{"compound": "ZrO2", "space_group": "P42/nmc", "system": "(100) surface plane, 9.1 Å film", "lab value": "ZrO2 (phase not stated): electron affinity 2.07 eV", "method": "DFT-PBEsol", "conduction band minimum below the vacuum level [eV]": 2.27}
{"compound": "GeBi2Te4", "space_group": "R3m", "system": "isolated sheet, 1 layer", "method": "rVV10", "remark": "doubtful", "conduction band minimum below the vacuum level [eV]": 5.15}
{"compound": "SnPbSSe", "space_group": "R3m", "system": "(11-20) surface plane, 6.4 Å film", "method": "r2SCAN+rVV10", "conduction band minimum below the vacuum level [eV]": 3.96}
{"compound": "Pb3MgO4", "space_group": "I4mm", "system": "isolated sheet, 1 layer", "method": "rev-vdW-DF2", "remark": "doubtful", "conduction band minimum below the vacuum level [eV]": 2.10}